Simulation summary

monoclinic ZrO2 in P21/c, Si on Zr's site next to Y on Zr's site, charge 0, spin 1/2, about C1 symmetry, nucleus: Zr with 7 O at 2.03 to 2.28 Å, 4.24 Å from the atom with the most spin
functional: r²SCAN on HSE06 geometries
remark: a lower, rearranged state exists; the isotropic part lacks core polarization; in a test radical the isotropic part was over 25% off the all-electron value
⁹¹Zr anisotropic hyperfine coupling constant b (A∥ = a + 2b): -6.32 MHz